Simulation summary

We ran PBEsol on HSE06 geometries on nitrogen on the phosphorus site paired with oxygen on the phosphorus site (NP–OP) in 3C-GaP (charge 0, spin 1/2, about Cs symmetry, nucleus: P with 4 Ga at 2.36 Å, 6.02 Å from the atom with the most spin, mean of 2 alike) (remark: the isotropic part lacks core polarization; in a test radical the isotropic part was over 25% off the all-electron value) and found that its ³¹P Fermi contact hyperfine constant is 40.8 MHz and its anisotropic part of the ³¹P hyperfine tensor, (A∥ − a_iso)/2 is 5.20 MHz.
When lithium on the gallium site paired with phosphorus on the nitrogen site (LiGa–PN) in α-GaN (charge -1, spin 1/2, about C3v symmetry, nucleus: P with 3 Ga at 2.24 Å and 1 Li at 2.37 Å, part of the defect and with the most spin) is calculated with DD-PBE0 on HSE06 geometries (remark: the isotropic part lacks core polarization), the ³¹P Fermi contact hyperfine constant is 553 MHz and the anisotropic part of the ³¹P hyperfine tensor, (A∥ − a_iso)/2 is 193 MHz.
We ran DD-PBE0 on HSE06 geometries on N on P's site next to a vacancy of P in zinc-blende InP [F-43m] (charge 0, spin 1/2, about C1 symmetry, nucleus: P with 4 In at 2.54 to 2.64 Å, 2.64 Å from the atom with the most spin, mean of 2 alike) (remark: this charge is never the stable one; the isotropic part lacks core polarization) and found that its ³¹P Fermi contact hyperfine constant is 168 MHz and its anisotropic part of the ³¹P hyperfine tensor, (A∥ − a_iso)/2 is 19.9 MHz.
When phosphorus on the silicon site paired with the silicon vacancy (PSi–VSi) in zircon-type ZrSiO4 (charge 0, spin 1/2, about Cs symmetry, nucleus: P with 4 O at 1.53 to 1.55 Å, part of the defect, 3.4 Å from the atom with the most spin) is calculated with PBEsol on HSE06 geometries (remark: the isotropic part lacks core polarization; in a test radical the isotropic part was over 25% off the all-electron value), the ³¹P Fermi contact hyperfine constant is -0.35 MHz and the anisotropic part of the ³¹P hyperfine tensor, (A∥ − a_iso)/2 is 0.70 MHz.
We ran DD-PBE0 on HSE06 geometries on phosphorus on the silicon site paired with titanium on the hafnium site (PSi–TiHf) in zircon-type HfSiO4 (charge -3, spin 1, about C1 symmetry, nucleus: P with 3 O at 1.56 to 1.60 Å and 1 Si at 2.33 Å, part of the defect, 2.88 Å from the atom with the most spin) (remark: the isotropic part lacks core polarization) and found that its ³¹P Fermi contact hyperfine constant is 0.28 MHz and its anisotropic part of the ³¹P hyperfine tensor, (A∥ − a_iso)/2 is 1.50 MHz.